{"compound": "trigonal MgLaAu₂Zn₂ intermetallic", "space_group": "#164", "system": "(11-20) surface plane, 8.9 Å film", "method": "r2SCAN", "work function φ [eV]": 3.89}
{"compound": "(101) tetragonal ordered LaGa₀.₈Al₀.₂ surface", "space_group": "#123", "system": "10.9 Å film", "method": "r2SCAN", "work function φ [eV]": 3.17}
{"compound": "Ca3PdCu", "system": "(010) film, about 8 Å thick (on the ordered crystal's own axes), with La for the outermost Ca", "method": "r2SCAN", "work function φ [eV]": 2.70}
{"compound": "tetragonal FeCo₅ intermetallic", "space_group": "#123", "system": "(110) surface plane, 3.5 Å film", "method": "PBEsol+SOC", "work function φ [eV]": 4.71}